{"compound": "Be3ZnS2Se2", "space_group": "R3m", "method": "PET-OMat-S (machine-learned potential)", "energy of formation [eV/atom]": -0.84}
{"compound": "Ta3Nb3AsP5", "space_group": "Cm", "method": "DFT (PBEsol)", "energy of formation [eV/atom]": -0.99}
{"compound": "Nb5C2N3", "space_group": "R-3m", "method": "MACE-MPA-0 (machine-learned potential)", "energy of formation [eV/atom]": -0.80}
{"compound": "NbFeP", "space_group": "F-43m", "method": "PET-OMat-S (machine-learned potential)", "energy of formation [eV/atom]": -0.67}
{"compound": "Mn3InN", "space_group": "Pm-3m", "method": "DFT (PBE)", "energy of formation [eV/atom]": -0.14}
{"compound": "Fe4SnSi3", "space_group": "R3", "method": "SevenNet-0 (machine-learned potential)", "energy of formation [eV/atom]": -0.31}
{"compound": "ZrTaTi2Si4", "space_group": "Cmmm", "method": "PET-OMAD-S (machine-learned potential)", "energy of formation [eV/atom]": -0.53}
{"compound": "Pb2ZrNbO6", "space_group": "Fm-3m", "method": "SevenNet-0 (machine-learned potential)", "energy of formation [eV/atom]": -2.19}
{"compound": "Cu2SbBi", "space_group": "P-6m2", "method": "PET-OMat-S (machine-learned potential)", "energy of formation [eV/atom]": 0.08}
{"compound": "Hf2GeTiO8", "space_group": "P-4m2", "method": "DFT (PBEsol)", "energy of formation [eV/atom]": -2.89}
{"compound": "ordered MgSe0.25Te0.75", "space_group": "Pm", "method": "DFT (PBEsol)", "energy of formation [eV/atom]": -0.91}
{"compound": "Rb2MnVF8", "space_group": "P2/c", "method": "PBE+U", "energy of formation [eV/atom]": -3.09}
{"compound": "MoReTe4", "space_group": "P-6m2", "method": "DFT-LDA", "remark": "doubtful: it includes the strain energy of another functional's geometry", "energy of formation [eV/atom]": -0.04}
{"compound": "VSnSe4", "space_group": "P-3m1", "method": "WC", "remark": "doubtful: it includes the strain energy of another functional's geometry", "energy of formation [eV/atom]": -0.45}
{"compound": "TaReS2Te2", "space_group": "P3m1", "method": "MACE-MPA-0 (machine-learned potential)", "remark": "doubtful: it includes the strain energy of another functional's geometry", "energy of formation [eV/atom]": -0.33}
{"compound": "Sc2V2CoCu", "space_group": "P4/mmm", "method": "BLYP", "remark": "doubtful: it includes the strain energy of another functional's geometry", "energy of formation [eV/atom]": -0.01}
{"compound": "KNaMnF5", "space_group": "C2/m", "method": "PBE+U", "energy of formation [eV/atom]": -2.94}
{"compound": "AuZn3", "space_group": "Pm-3m", "method": "PET-OMAD-S (machine-learned potential)", "energy of formation [eV/atom]": -0.16, "observed": "AuZn3 (Pm-3n): formation enthalpy = -93.8 kJ/mol (298 K)"}
{"compound": "SrAlSiH", "space_group": "P3m1", "method": "rVV10", "energy of formation [eV/atom]": -0.47}
{"compound": "Sr2VFeO5", "space_group": "Fmm2", "method": "PBE+U", "energy of formation [eV/atom]": -2.63}
{"compound": "Sc3GaH12", "space_group": "R-3m", "method": "DFT (r2SCAN)", "energy of formation [eV/atom]": -0.11}
{"compound": "PbSi5C3Ge3", "space_group": "Pm", "method": "DFT (r2SCAN)", "remark": "doubtful: it includes the strain energy of another functional's geometry", "energy of formation [eV/atom]": 0.24}
{"compound": "MnPtNi6", "space_group": "P4/mmm", "method": "SCAN", "remark": "doubtful: it includes the strain energy of another functional's geometry", "energy of formation [eV/atom]": -0.14}
{"compound": "Ga2PCl", "space_group": "P3m1", "method": "MS2", "remark": "doubtful: it includes the strain energy of another functional's geometry", "energy of formation [eV/atom]": -0.20}